{"formula": "initially bare Si(100), with buckled dimers (p(2×2)), then modified (added HF: 6.8 per nm²)", "case": "recoil ejection of F from the surface, kick along the outward normal to the F atom, which has 1 F-Si bond to the surface and is outermost, 1.18 nm² cell at 0 K", "xc": "r²SCAN", "remark": "Bader's method divides the host's own bonds unreliably", "mean Bader charge of the Si bonded to it (before the kick) [e]": 2.22}